D023 InPd3, r2SCAN structure by HSE06 → ρλ along the a axis at constant λ 28.5 ×10⁻¹⁶ Ω m², resistivity–mean free path product for transport along c, constant-λ approximation 33.2 ×10⁻¹⁶ Ω m², ratio λ/⟨σ⟩ of mean free path to direction-averaged conductivity (constant λ) 29.9 ×10⁻¹⁶ Ω m²